Simulation summary

1. WRu3O8 (Cmmm): r2SCAN density of states within about 0.4 eV of the Fermi energy 0.469 states/eV per atom
2. Ru2P (Pnma), +1% biaxial strain in the (001) plane, other dimensions held: r2SCAN density of states within about 0.4 eV of the Fermi energy 0.852 states/eV per atom